r2SCAN+U run on orthorhombic VO2 (space group Pmma) finished: shear elastic modulus = 112 GPa, E = 291 GPa
r2SCAN+rVV10 run on Sr2PtGe (space group Amm2) finished: shear elastic modulus = 18 GPa, E = 47 GPa
r2SCAN+U run on monoclinic MgV4O5 (space group C2/m) finished: shear elastic modulus = 82 GPa, E = 206 GPa
DFT-r2SCAN run on rhombohedral Hf2Mn3Al (space group R-3m) finished: shear elastic modulus = 89 GPa, E = 204 GPa
DFT-r2SCAN run on monoclinic Mn2Co12P7 (space group P21/m) finished: shear elastic modulus = 103 GPa, E = 267 GPa
DFT-r2SCAN run on MgNb2O4 (space group Pnnm) finished: shear elastic modulus = 123 GPa, E = 301 GPa
DFT-r2SCAN run on tetragonal MnTiN (space group P4/nmm) finished: shear elastic modulus = 123 GPa, E = 292 GPa
DFT-r2SCAN run on monoclinic La2HfO5 (space group C2/c) finished: shear elastic modulus = 70 GPa, E = 179 GPa
r2SCAN+rVV10 run on monoclinic Zn3Te2Se (space group Cc) finished: shear elastic modulus = 27 GPa, E = 69 GPa
r2SCAN+rVV10 run on rhombohedral KGa3Te8Cl12 (space group R32) finished: shear elastic modulus = 3 GPa, E = 10 GPa
DFT-r2SCAN run on Zr2Ti2N3 (space group C2/m) finished: shear elastic modulus = 128 GPa, E = 321 GPa
r2SCAN+rVV10 run on tetragonal AgInSn2As4 (space group I-4) finished: shear elastic modulus = 25 GPa, E = 65 GPa
r2SCAN+U run on orthorhombic NiCoRuO4 (space group Imma) finished: shear elastic modulus = 58 GPa, E = 157 GPa
DFT-r2SCAN run on orthorhombic-I ZrO2 (space group Pbca) finished: shear elastic modulus = 112 GPa, E = 288 GPa [measured: ZrO2 (monoclinic, P21/c): shear modulus 97 GPa (polycrystal, extrapolated to zero porosity); ZrO2 (phase not stated): Young's modulus 210 GPa (approximate)]
DFT-r2SCAN run on orthorhombic BePN2 (space group Aea2) finished: shear elastic modulus = 136 GPa, E = 326 GPa
DFT-r2SCAN run on monoclinic ZnAl2Se4 (space group C2/m) finished: shear elastic modulus = 27 GPa, E = 67 GPa